Calculated properties

Formula & Symmetry & Case & Method & Remark & Result \\
\hline
Mn$_{7}$Al$_{2}$ & P-3m1 & - & HSE03 & doubtful & volume per atom 17 Å³/atom \\
ZrRhCuSn & F-43m & - & DFT-PBEsol & - & volume per atom 16 Å³/atom \\
In$_{3}$AlAs$_{2}$Sb$_{2}$ & Cmm2 & +0.5% uniaxial strain along [010] & SevenNet-l3i5 (machine-learned potential) & without LO-TO splitting & highest Γ-point phonon frequency 309 1/cm \\
Sn$_{2}$Ge$_{2}$PAs$_{3}$ & C2 & - & DFT-PBEsol & - & crystal density 5.673 g/cm3; average nearest-neighbor distance 2.478 angstrom; a 10.35 angstrom; length of lattice vector b 6.885 angstrom; c lattice constant 6.798 angstrom; angle β between the conventional lattice vectors a and c 129.5 deg \\
Au2HgGeTe4 & I-42m & - & PET-MAD-S 1.6 (machine-learned potential) & - & volume per atom 32 Å³/atom \\
Sc$_{2}$TeS & R3m & - & DFT-PBEsol & - & mean carrier speed at the Fermi energy 2.984 10⁵ m/s; Hill shear modulus 57.74 GPa; Hill-averaged Young's modulus 142.6 GPa; second-order elastic constant C$_{11}$ 151.5 GPa; second-order elastic constant C$_{12}$ 45.67 GPa; second-order elastic constant C$_{13}$ 61.72 GPa \\
ordered Rb₀.₅K₂.₅P & P3m1 & - & Hartree-Fock & - & volume per atom 40 Å³/atom \\
Cd$_{3}$In$_{3}$Bi$_{3}$SeS$_{2}$ & Cm & - & DFT (LDA) & - & electronic DOS in a window of about ±0.4 eV centered on the Fermi energy 0.096 states/eV per atom \\